First-principles data

FeRhS4 [P21/c], (010) surface, 11.0 Å film by GGA-PBEsol => E_vac − EF 4.9 eV
TiNb2C2 [C2/c], (110) surface, 8.9 Å film by r²SCAN => E_vac − EF 3.5 eV
Ni₂ScP₂ [I4/mmm], (100) facet, slab thickness = 7.4 Å by r2SCAN+rVV10 => E_vac − EF 4.3 eV
Ni₃Ti₂Si₄ [Cmce], (110) facet, slab thickness = 9.4 Å by r²SCAN => E_vac − EF 4.7 eV